tetragonal Pd₂SrSbAs [P4/nmm] was studied in r²SCAN, where its wavelength (dip in reflectance) equals 410 nm and its reflectance (dip in reflectance) equals 21 %.
Within r²SCAN, BaAg2AuZn [Imm2] is found to have an absorption of a small sphere in water (400 to 700 nm) of 27 μm²/μm³ and an absorption of a small sphere in water (700 to 1350 nm) of 5.2 μm²/μm³.
Within r²SCAN, BaPaNbO6 [P-31c] is found to have a nearest neighbours (Nb–O) of 2.00 Å, a nearest neighbours (Pa–O) of 2.17 Å and a nearest neighbours (Ba–O) of 2.74 Å.
monoclinic Bi₄IrBr₂ [C2/m] was studied in r²SCAN+rVV10, where its calculated band gap with spin-orbit coupling equals 0.15 eV.
SmNi2P2 [I4/mmm] was studied in r²SCAN, where its resistivity times mean free path along worst axis equals 16.5 ×10⁻¹⁶ Ω m².
Within r²SCAN, monoclinic AlLaSe₃ [C2/m] is found to have a r2SCAN gap without the coupling of 1.54 eV.
cubic FeSrNaH₆ [F-43m] was studied in r²SCAN, where its quadrupole coupling size (Sr) equals 7.46 MHz, its highest NQR line (Sr) equals 1.24 MHz, its field gradient Vzz (Fe) equals -16.6 ×10²¹ V/m², its field gradient's asymmetry (Fe) equals 0.00, its field gradient Vzz (H) equals 0.87 ×10²¹ V/m² and its field gradient's asymmetry (H) equals 0.27.
Within r²SCAN shifted to the HSE06 gap, rhombohedral Zr₃In₂OF₁₂ [R-3m] is found to have a refractive index at long wavelengths of 1.77, an electronic permittivity of 3.13, a refractive index at 589 nm of 1.81, a birefringence at long wavelengths of 0.009, a birefringence at 589 nm of 0.010 and a Abbe number of 30.